Calculated properties

According to r2SCAN+rVV10, the reaction AsH2* → AsH* + H* (decomposition of an adsorbed fragment; the group's H moves to a surface P atom that is three or more bonds from its site, and its As atom bonds to a surface P atom that is three or more bonds from its site) at two bonded surface atoms (Ga-AsH2 and P-H) on otherwise adsorbate-free GaP(110) (1.25 nm² cell) (remark: not checked against measurements) has a reaction energy of 1.46 eV. At the PBE0-D4//rev-vdW-DF2 level, solid Pt(C10H5F7NO)2 (C10H5F7NO has SMILES [O-]C(=Cc1ccccn1)C(F)(F)C(F)(F)C(F)(F)F) (molecular crystal, space group P21/c, 2 formula units per primitive cell, hypothetical packing copied from the Pd analogue) (remark: the same calculation in rev-vdW-DF2 missed its lab check on differences between like compounds; melting and decomposition are ignored; this method overstates metal-organics' vapor pressures, on average over tenfold; a very soft mode may overstate the entropy and pressure) shows a log10(p_vap/Pa) at 25 °C of -7.4, a log10(p_vap/Pa) at 175 °C of 1.2, a log10(p_vap/Pa) at 225 °C of 2.9, a log10(p_vap/Pa) at 275 °C of 4.3 and a sublimation temperature at 1 Torr vapor pressure of 473 K.